First-principles data

We ran PBE on P(Se) (next to 4 Hg) in Zn2HgS2Se (P3m1, #156) (1 out of 6) and found that its substitution energy is 0.8 eV.
When AuLi3H4O4 (Cm, #8) is calculated with MACE-MPA-0+D3(BJ) (machine-learned potential), the energy of formation is -1.4 eV/atom.
When ordered Mg0.5Zn0.5Te(11-20) (R3m, #160) (4.4 Å thick film) is calculated with r2SCAN, the surface energy is 0.3 J/m2.
When HfSSe (P3m1, #156) is calculated with PET-OMat-S+D3(BJ) (machine-learned potential), the volume is 23 Å³/atom.
We ran PBEsol on the (100) surface of epsilon-Ag3Sn (Pmmn) (9.6 Å film) and found that its mean distance to the nearest neighbour is 2.903 Å, its distance between the film's outermost nuclei is 7.299 Å and its shortest distance between two atoms is 2.884 Å.
When ordered Mg0.75Zn0.25Ge0.5Si0.5N2 (P1, #1) is calculated with r2SCAN, the hole mass (harmonic mean over directions) is 1.534 m_e and the energy of mixing from Zn2GeSiN4 and Mg2GeSiN4 in the P21 structure is -2.205 meV/atom.
We ran PBE on the (101) face of Ta2Si (ditantalum silicide) (I4/mcm, #140) (7.9 Å thick film) and found that its mean distance to the nearest neighbour is 2.587 Å, its distance between the film's outermost nuclei is 6.296 Å and its shortest distance between two atoms is 2.501 Å.
When HgSbS2Cl (Pnma, #62) is calculated with PBE, the mean electron mass is 0.30 m_e.